Simulation summary

rhombohedral GeTe, Rh substitutional on Ge, 1 in 16 by DFT-PBEsol => ΔE_sub 0.36 eV
BaAuO2 [P63/mmc], F substituting for O, 1 in 16 by DFT-r2SCAN => ΔE_sub -2.54 eV
monoclinic O₄ScV [C2/c], Bi substitutional on vanadium, 1 in 4 by r2SCAN+D3(BJ)-ATM => ΔE_sub 6.58 eV
monoclinic AsGa₅InP₅ [Cm], Se substitutional on P (site 5 of 5), 1 in 15 by DFT-PBEsol => ΔE_sub 0.44 eV
trigonal LaPdZn [P31m], Hf substitutional on La, 1 in 9 by r2SCAN+SOC (remark: doubtful: it includes the strain energy of another functional's geometry) => ΔE_sub 0.98 eV
cubic AgF₆FeRb₂ [Fm3̄m], Hg substitutional on Ag, 1 in 4 by mBEEF (remark: not the ground state; doubtful: it includes the strain energy of another functional's geometry) => ΔE_sub 1.04 eV
Ti3Si [Pm-3n], Hf substituting for Ti, 1 in 24 by rVV10 (remark: doubtful: it includes the strain energy of another functional's geometry) => ΔE_sub 0.44 eV
orthorhombic Ba₂F₅ [Ibam], S substitutional on F (site 2 of 3), 1 in 20 by DFT-HSE06 (remark: doubtful: it includes the strain energy of another functional's geometry) => ΔE_sub -6.27 eV